r²SCAN predicts that V_O defect in the interface region of a-La2O3 on a-SiO2 (within a-La2O3, 6.1 Å beyond interface 1, first shell of 4 La) (remark: one site in one model; a nearby site is lower; a lower state of another sort isn't counted; includes a wider rearrangement of the stack; not converged with the cell's size; a lower structure may be missing; the same calculation in HSE06 missed its lab check) has a trap energy E_T − E_V for the +2/+1 transition, with respect to the a-La2O3 valence band of 2.58 eV.